First-principles data

At the optB86b-vdW on r2SCAN geometries level, interstitial Re in Ti2AlC (P63/mmc) (remark: not checked against measurements) shows a solution energy of Re relative to bulk Re of 1.68 eV.